First-principles data

Task: estimate the LDA result for ordered Na0.75Li0.25Se (Amm2) (remark: doubtful: it includes the strain energy of another functional's geometry).
Answer: formation energy from the elements -0.69 eV/atom

Task: estimate the LDA result for AuPd2Sn2 (Pmma).
Answer: V/N 18.3 Å³/atom

Q: What does PET-MAD-S 1.6 (machine-learned potential) give for ordered Hg0.75Zn0.25S0.5Se0.5 (Cmm2)?
A: The formation energy from the elements is -0.40 eV/atom.

Q: What does PET-OMat-S (machine-learned potential) give for Cs2TlBr3 (Immm)?
A: The lowest optical-branch frequency at the BZ center (negative for an imaginary mode) is -31.16 cm⁻¹.

Task: estimate the HSE06+D3 result for ordered Ga0.875Al0.125Se0.625S0.375 (P3m1) (under 1 GPa).
Answer: a 3.671 Å, cell length c 31.54 Å, ρ 4.539 g/cm3, mean nearest-neighbour distance 2.399 Å, distance from sulfur to the closest atom in its first coordination shell 2.349 Å and longest S–X distance (X = first-shell neighbor) 2.355 Å

Q: What does TM give for BaP2Pd (Cmcm)?
A: The density of states within about 0.2 eV of the Fermi energy is 0.350 states/eV per atom.

Task: estimate the r²SCAN result for CoGaNiV (F-43m).
Answer: formation energy from the elements -0.30 eV/atom

Task: estimate the r²SCAN result for WCo2Ni (I-4m2).
Answer: computed band gap 0.00 eV

Task: estimate the MACE-MPA-0 (machine-learned potential) result for FeNi6Zn (P4/mmm).
Answer: formation energy from the elements -0.11 eV/atom

Task: estimate the MACE-MPA-0 (machine-learned potential) result for MnNi4PtRu2 (P4/mmm).
Answer: VRH shear modulus G 98.57 GPa, Hill Young's modulus E_H 257.6 GPa, second-order elastic constant C11 302.7 GPa, second-order elastic constant C12 177.1 GPa, second-order elastic constant C13 180.2 GPa and second-order elastic constant C33 316.4 GPa

Q: What does HSE06 give for LaRb2Te4Y (P2/m)?
A: The computed direct band gap is 2.158 eV and the hole conductivity effective mass (directional harmonic mean) is 0.407 mₑ.

Task: estimate the r2SCAN+SOC result for K2PRb (P4/mmm) (P4/mmm ordered phase, 33% dissimilar pairs).
Answer: density of states within about 0.4 eV of the Fermi energy 0.689 states/eV per atom

Task: estimate the HSE06 result for In7Ti (Fm-3m) (remark: doubtful).
Answer: Debye characteristic temperature from elastic data 98.95 K

Q: What does HLE16 give for Na3Cu3As2Se2S6 (P1) (on the lattice of Na3Cu3P2Se2S6) (remark: doubtful)?
A: The electron band mass is 0.80 mₑ.

Task: estimate the MACE-MPA-0 (machine-learned potential) result for ordered Hf0.5Zr0.5GeO4 (C2/m).
Answer: formation energy from the elements -2.62 eV/atom

Q: What does HSE06 give for ordered YGa0.5Al0.5N2 (C2/m) (+0.5% uniaxial strain parallel to [010])?
A: The V/N is 11.6 Å³/atom.

Task: estimate the HSE06 result for CuNiSr2 (P6_3/mmc).
Answer: V/N 30.8 Å³/atom

Task: estimate the HISS result for Ni3Sb2 (Ibam) (+1% isotropic strain within the (001) plane).
Answer: V/N 15.4 Å³/atom

Q: What does r²SCAN give for okayamalite (B2Ca2O7Si)?
A: The computed band gap is 6.57 eV.

Q: What does GGA-PBEsol give for O12Pb2W2Y2Zn (R-3)?
A: The formation energy from the elements is -2.35 eV/atom.

Q: What does MACE-MPA-0 (machine-learned potential) give for O5Sn2Zn (C2/c)?
A: The formation energy from the elements is -1.62 eV/atom.

Task: estimate the DD-r2SCANH result for ClF6Na (R-3).
Answer: photon energy at which the absorption coefficient reaches 10 μm⁻¹ 6.223 eV, R at 589 nm 7.195 %, index of refraction at 589 nm 1.733, k at 589 nm 0.000, index of refraction at 193 nm 3.105 and k at 193 nm 0.693

Task: estimate the HSE06 result for CoGa2MgRh4 (P4/mmm) (strained +1.2% in shear between [001] and [110]).
Answer: magnetization M 0.40 μ_B/atom

Q: What does r²SCAN give for Al7As6P (R3m) (+1% isotropic strain within the (0001) plane)?
A: The computed direct band gap is 2.356 eV.